Calculated properties

| formula | space group | case | method | remark | result |
|---|---|---|---|---|---|
| tetragonal Li5Cd4SnSb3(1 1 0) slab | P-42m | - | r2SCAN | - | surface energy per unit area 0.45 J m⁻² |
| triclinic Na16Al8Ta5Nb3O40(0 0 1) slab | P1 | - | r2SCAN | - | surface energy per unit area 1.34 J m⁻² |
| monoclinic Cs6InGaSb4 | P21/m | - | r2SCAN | - | net magnetic moment μ 0.00 μB per atom |
| Li2CoGa | I-4m2 | - | r2SCAN | - | net magnetic moment μ 0.00 μB per atom |
| tetragonal ordered Hf0.5Zr0.5Os | P4/mmm | - | the Boltzmann equation for a metal (on r2SCAN's electron-phonon coupling, with PBEsol's spin-orbit correction) | - | electronic mean free path ℓ at T = 300 K from r²SCAN, with any spin–orbit coupling correction included 60.8 nm; resistivity due to phonon scattering at 300 K, calculated with the r2SCAN functional and any correction for spin-orbit interaction 5.26 μΩ cm; r2SCAN resistivity of a square wire of width 8 nm at 300 K, including any spin-orbit correction 35.2 μΩ cm; Drude momentum relaxation time of electrons at 300 K in r2SCAN, with any spin-orbit coupling correction included 60.6 fs; r2SCAN electrical resistivity anisotropy ratio (max/min, including any SOC correction) 1.04; minimum over directions of the phonon-limited resistivity ρ at 300 K (r2SCAN, with SOC correction if any) 5.20 μΩ cm |
| Pt2B | Pnnm | (111) surface | r2SCAN | - | vacuum work function 5.51 eV |
| monoclinic Ca3Cr2O8 | C2/c | - | HSE06 | the magnetic order is undecided | net magnetic moment μ 0.00 μB per atom |
| GaAlS2 | R3m | - | r2SCAN+rVV10 | - | average volume per atom 21.6 Å^3/atom |
| Au5Pb | P6/mmm | - | PBEsol | - | E_f 0.03 eV atom⁻¹ |
| monoclinic TiV11Ga3Si(4 2 -1) slab | Cm | - | PBEsol | - | surface energy per unit area 2.49 J m⁻² |
| delafossite CuRhO2 | R-3m | temperature: 300 | HSE06 | - | component of the lattice thermal conductivity tensor along c at 300 K (DFT-HSE06, BTE) 100.79 W m-1 K-1 |
| tetragonal MgNb2Si2(2 1 0) slab | P4/mbm | - | r2SCAN | - | vacuum work function 4.17 eV |